Computed values

formula	symmetry	system	theory	remark	result
ZrTiMo2C4	C2/m	(010) surface, 6.2 Å film	LDA	-	density of states within about 0.2 eV of the Fermi level 0.553 states/eV per atom
monoclinic Pd4PtTa2	No. 12	-	LDA	-	density of states within about 0.2 eV of the Fermi level 0.550 states/eV per atom
tetragonal Cu3NiSc4	No. 123	(110)-oriented surface, 9.0 Å thin film	PBEsol	-	density of states within about 0.2 eV of the Fermi level 0.897 states/eV per atom
Ta2W	-	(110)-oriented film, parent-cubic {611} orientation, thickness of about 9 Å, with replacement of the outermost tungsten by molybdenum	HSE06	-	density of states within about 0.2 eV of the Fermi level 0.704 states/eV per atom
Sr2PdIn2	-	(001) film, about 11 Å thick (on the ordered crystal's own axes)	TASK	-	density of states within about 0.2 eV of the Fermi level 0.672 states/eV per atom
monoclinic CoSc2Si2	No. 12	(010)-oriented surface, 7.8 Å thin film	MS-B86bl	-	density of states within about 0.2 eV of the Fermi level 0.827 states/eV per atom
MoNb4	-	(110)-oriented film, parent-cubic {310} orientation, thickness of about 10 Å, with replacement of the outermost niobium by tungsten	r2SCAN	-	density of states within about 0.2 eV of the Fermi level 1.062 states/eV per atom
ZrTi5	P-62m	(10-10) surface, 4.4 Å film	LDA	-	density of states within about 0.2 eV of the Fermi level 2.069 states/eV per atom
AuAl	P4/nmm	(110) surface, 10.0 Å film	HSE06	-	density of states within about 0.2 eV of the Fermi level 0.195 states/eV per atom
tetragonal CoGe2RuY	No. 119	(100)-oriented surface, 8.1 Å thin film	HSE06	-	density of states within about 0.2 eV of the Fermi level 0.387 states/eV per atom
rhombohedral BiTeY2	No. 166	(11-20)-oriented surface, 4.4 Å thin film	HSE06	doubtful	density of states within about 0.2 eV of the Fermi level 0.623 states/eV per atom
Rh5CoAl4	P4/mmm	(110) surface, 4.2 Å film	PBEsol	-	density of states within about 0.2 eV of the Fermi level 0.819 states/eV per atom; spin polarisation near the Fermi level -30.80 %; largest spin moment on one atom 2.033 μB